{"compound": "rutile-type PdF2", "space_group": "P42/mnm", "system": "started as rutile", "method": "DFT-PBEsol", "mean density of states in a window of roughly ±0.2 eV centred on E_F [states/eV per atom]": 0.785}
{"compound": "CSiSnV", "space_group": "Pmm2", "method": "DFT (LDA)", "mean density of states in a window of roughly ±0.2 eV centred on E_F [states/eV per atom]": 0.864, "spin polarization ratio near the Fermi energy [%]": 51.87, "largest on-site spin moment [Bohr magnetons]": 2.158}
{"compound": "Co4MoTi3", "space_group": "R-3m", "method": "DFT-r2SCAN", "mean density of states in a window of roughly ±0.2 eV centred on E_F [states/eV per atom]": 0.535, "spin polarization ratio near the Fermi energy [%]": 54.21, "largest on-site spin moment [Bohr magnetons]": 1.581}
{"compound": "BaFe2LaO5", "space_group": "P4/mmm", "method": "DFT-PBEsol", "mean density of states in a window of roughly ±0.2 eV centred on E_F [states/eV per atom]": 0.415, "spin polarization ratio near the Fermi energy [%]": -37.04, "largest on-site spin moment [Bohr magnetons]": 3.076}